Computed values

Formula	Case	Theory	E$_{vac}$ − E$_{VBM}$ [eV]
beta-Si$_{3}$N$_{4}$	(0001) face, 4.4 Å thin film	DFT (LDA)	6.04